Formula & Space group & Case & Method & γ_(100) for the most stable termination [J/m2] & top-view aluminum content of the (100) facet [%] \\
\hline
hexagonal Sc3Al & P6_3/mmc & face: (1 0 0), element: Al & r²SCAN & 1.38 & 26 \\